Computed values

According to r2SCAN+rVV10, Mg3SbP (R3c) has an E_form of -0.60 eV atom⁻¹.
At the DFT-r2SCAN level, B₂BeO₄ (R3̄, No. 148) shows a calculated density of 3.16 g/cc, an energy relative to competing phases of -25 meV atom⁻¹ and a cohesive energy (E_coh) of 6.64 eV atom⁻¹.
At the r2SCAN+U level, orthorhombic FeO₂Rb shows a calculated density of 4.27 g/cc and an energy relative to competing phases of -86 meV atom⁻¹.
According to DFT-r2SCAN, C₃Tc₂V₃ (I4/mmm, No. 139) has a calculated density of 7.68 g/cc, a cohesive energy (E_coh) of 6.66 eV atom⁻¹ and a density of states at the Fermi level of 0.521 per eV per atom.